rev-vdW-DF2 run on IrF6* dissociation to IrF5* + F* on Al/Ir(111) with 11.6 Al atoms/nm², 1.03 nm² cell (remark: this method missed its lab check on clean surfaces' barriers; the surface itself rearranges; an adsorbed state may be short-lived; it may split as it lands; the search may have missed a lower arrangement of the layer; no saddle was found on the path; further bonds break past the saddle) finished: proposed-path barrier height above the adsorbed initial state = 0.00 eV
RPBE//rev-vdW-DF2 run on Co(CO)2* → Co(CO)* + CO* on Co/Si-terminated CoSi2(110) (remark: no saddle was found on the path) finished: proposed-path barrier height above the adsorbed initial state = 0.22 eV
r2SCAN+rVV10//rev-vdW-DF2 run on the reaction RhO(hfac)* → Rh(hfac)* + O* on Rh(211), hfac: hexafluoroacetylacetonate (remark: the same calculation in rev-vdW-DF2 missed its lab check; the barrier may be far too high, as the path may not begin at the reactant's lowest pose; no saddle was found on the path; the slab's lower magnetic state isn't used) finished: proposed-path barrier height above the adsorbed initial state = 0.73 eV
r2SCAN+rVV10//rev-vdW-DF2 run on Al(CH3CH(CH2)CH3)2(acac)* dissociation into Al(CH3CH(CH2)CH3)2* and acac* on Al/Ir-terminated IrAl(110), acac: acetylacetonate (remark: the same calculation in rev-vdW-DF2 missed its lab check; an earlier saddle may be higher; no saddle, and the path may rise further) finished: proposed-path barrier height above the adsorbed initial state = 0.38 eV, maximum energy along the proposed reaction path, relative to the gas-phase reactant = -1.90 eV
RPBE//rev-vdW-DF2 run on reaction SiOCH(CH2N(CH3)2)(CH3)* → dmap* + Si* on Si-terminated NiSi2(111), dmap: 1-dimethylamino-2-propoxide (remark: no saddle was found on the path) finished: proposed-path barrier height above the adsorbed initial state = 0.07 eV
rev-vdW-DF2 run on I-transfer step from adsorbed Al(CH3)2I to the Cu(111) surface, Al(CH3)2I* → Al(CH3)2* + I* (remark: this method missed its lab check; no saddle was found on the path; the top lies below the separated reactants or products) finished: proposed-path barrier height above the adsorbed initial state = 0.08 eV, maximum energy along the proposed reaction path, relative to the gas-phase reactant = -1.57 eV
RPBE//rev-vdW-DF2 run on reaction MoH2(Cp)* → MoH2* + (Cp)* on Mo/N-terminated β-Mo2N(001) (remark: no saddle, and the path may rise further) finished: proposed-path barrier height above the adsorbed initial state = 1.45 eV
optB88-vdW//rev-vdW-DF2 run on AlClI2* -> AlClI* + I* on γ-TiAl(110) with Al termination (remark: the same calculation in rev-vdW-DF2 missed its lab check; no saddle was found on the path) finished: proposed-path barrier height above the adsorbed initial state = 0.04 eV, maximum energy along the proposed reaction path, relative to the gas-phase reactant = -2.17 eV
RPBE//rev-vdW-DF2 run on ring ligand loss from adsorbed Mo(cyclo[CCHCHCHCHCH]) to give Mo* and cyclo[CCHCHCHCHCH]* on the Si termination of Mo3Si(110) (remark: no saddle was found on the path; the top lies below the separated reactants or products) finished: proposed-path barrier height above the adsorbed initial state = 1.07 eV
rev-vdW-DF2 run on the reaction Ru(CH3NC(CH2)NCH3)(Me-amd)* → Ru(Me-amd)* + CH3NC(CH2)NCH3* on Ru(10-11), Me-amd: N,N'-dimethylacetamidinate (remark: this method missed its lab check; no saddle was found on the path) finished: proposed-path barrier height above the adsorbed initial state = 1.85 eV
rev-vdW-DF2 run on MoO(C6H6)* → MoO* + C6H6* on Mo(321) (remark: this method missed its lab check; no saddle was found on the path) finished: proposed-path barrier height above the adsorbed initial state = 0.38 eV
rev-vdW-DF2 run on the reaction SiH2Cl2* → SiHCl2* + H* on Si-terminated C49-TiSi2(021) (axes a < c < b) (remark: this method missed its lab check; no saddle was found on the path) finished: proposed-path barrier height above the adsorbed initial state = 0.04 eV, maximum energy along the proposed reaction path, relative to the gas-phase reactant = -0.29 eV